{"formula": "Al3Y2Zn5", "sg": "P-4m2, #115", "xc": "DFT-r2SCAN", "Y 4d partial density of states at the Fermi level per eV per Y atom": 0.74, "Zn 3d partial density of states at the Fermi level per eV per Zn atom": 0.010, "Al 3p partial density of states at the Fermi level per eV per Al atom": 0.22}
{"formula": "CoHfSi", "sg": "P4/nmm, #129", "xc": "DFT-r2SCAN", "Hf 5d partial density of states at the Fermi level per eV per Hf atom": 0.95, "Co 3d partial density of states at the Fermi level per eV per Co atom": 0.86, "Si 3p partial density of states at the Fermi level per eV per Si atom": 0.21}
{"formula": "Al4LaZn2", "sg": "Cmmm, #65", "xc": "DFT-r2SCAN", "La 5d partial density of states at the Fermi level per eV per La atom": 0.59, "La 4f partial density of states at the Fermi level per eV per La atom": 0.12, "Zn 3d partial density of states at the Fermi level per eV per Zn atom": 0.012, "Al 3p partial density of states at the Fermi level per eV per Al atom": 0.23}
{"formula": "Co2Hf3Rh", "sg": "P4/mmm, #123", "xc": "DFT-r2SCAN", "Hf 5d partial density of states at the Fermi level per eV per Hf atom": 0.61, "Co 3d partial density of states at the Fermi level per eV per Co atom": 0.17, "Rh 4d partial density of states at the Fermi level per eV per Rh atom": 0.47}
{"formula": "CrRh4Zn3", "sg": "Pmmm", "xc": "DFT-r2SCAN", "Cr 3d partial density of states at the Fermi level per eV per Cr atom": 0.85, "Rh 4d partial density of states at the Fermi level per eV per Rh atom": 0.67, "Zn 3d partial density of states at the Fermi level per eV per Zn atom": 0.020}
{"formula": "C2MgSbSc4", "sg": "P-6m2, #187", "xc": "DFT-r2SCAN", "Sc 3d partial density of states at the Fermi level per eV per Sc atom": 0.47, "C 2p partial density of states at the Fermi level per eV per C atom": 0.024, "Sb 5s partial density of states at the Fermi level per eV per Sb atom": 0.012, "Sb 5p partial density of states at the Fermi level per eV per Sb atom": 0.27}
{"formula": "Nb3AsN", "sg": "Cmcm", "xc": "DFT-r2SCAN", "Nb 4d partial density of states at the Fermi level per eV per Nb atom": 0.71, "As 4s partial density of states at the Fermi level per eV per As atom": 0.023, "As 4p partial density of states at the Fermi level per eV per As atom": 0.12, "N 2p partial density of states at the Fermi level per eV per N atom": 0.094}
{"formula": "RbAcPd6O8", "sg": "Pm-3", "xc": "DFT-r2SCAN", "Ac 6d partial density of states at the Fermi level per eV per Ac atom": 0.005, "Ac 5f partial density of states at the Fermi level per eV per Ac atom": 0.015, "Pd 4d partial density of states at the Fermi level per eV per Pd atom": 0.32, "O 2p partial density of states at the Fermi level per eV per O atom": 0.062}
{"formula": "CrMo2Ta", "sg": "F-43m, #216", "xc": "DFT-r2SCAN", "Ta 5d partial density of states at the Fermi level per eV per Ta atom": 0.23, "Mo 4d partial density of states at the Fermi level per eV per Mo atom": 0.42, "Cr 3d partial density of states at the Fermi level per eV per Cr atom": 0.95}
{"formula": "Pd2SiSr", "sg": "Pmmn, #59", "xc": "DFT-r2SCAN", "Sr 4d partial density of states at the Fermi level per eV per Sr atom": 0.24, "Pd 4d partial density of states at the Fermi level per eV per Pd atom": 0.20, "Si 3p partial density of states at the Fermi level per eV per Si atom": 0.49}
{"formula": "AsN2Pa2", "sg": "P-3m1, #164", "xc": "DFT-r2SCAN", "Pa 6d partial density of states at the Fermi level per eV per Pa atom": 0.17, "Pa 5f partial density of states at the Fermi level per eV per Pa atom": 0.67, "As 4s partial density of states at the Fermi level per eV per As atom": 0.002, "As 4p partial density of states at the Fermi level per eV per As atom": 0.021, "N 2p partial density of states at the Fermi level per eV per N atom": 0.020}
{"formula": "Ag3AuBa2Bi4", "sg": "P-4m2, #115", "xc": "r2SCAN+rVV10", "Ba 5d partial density of states at the Fermi level per eV per Ba atom": 0.27, "Ag 4d partial density of states at the Fermi level per eV per Ag atom": 0.078, "Au 5d partial density of states at the Fermi level per eV per Au atom": 0.14, "Bi 6s partial density of states at the Fermi level per eV per Bi atom": 0.021, "Bi 6p partial density of states at the Fermi level per eV per Bi atom": 0.54}